Simulation summary

free-standing (010) slab of polar orthorhombic (Pca21) ZrO2 with 6 cation layers, polar c axis, coverage of 2 H2O per 27 Å² on each face | HSE06 on r2SCAN+rVV10 geometries (remark: not checked against measurements) | total energy referenced to the bulk monoclinic (P21/c) crystal and isolated H2O molecules at T = 0 K 47.1 meV per cation | total energy of the corresponding bulk phase relative to the bulk m-phase (P21/c) 62.7 meV per cation
a free-standing (-111) film of 8 cation layers cut from monoclinic (P21/c) Hf0.5Zr0.5O2, Hf and Zr in alternate planes, with 4 H2O taken up on each face per 44 Å² cell | r2SCAN+rVV10 (remark: not checked against measurements) | total energy referenced to the bulk monoclinic (P21/c) crystal and isolated H2O molecules at T = 0 K -68.3 meV per cation
a free-standing (001) film of 6 cation layers cut from antipolar orthorhombic (Pbca) HfO2, indexed on a 10.0 × 5.2 × 5.0 Å cell, with 5 H2O taken up on each face per 52 Å² cell | PBEsol on r2SCAN+rVV10 geometries (remark: not checked against measurements) | total energy referenced to the bulk monoclinic (P21/c) crystal and isolated H2O molecules at T = 0 K -45.8 meV per cation | total energy of the corresponding bulk phase relative to the bulk m-phase (P21/c) 42.3 meV per cation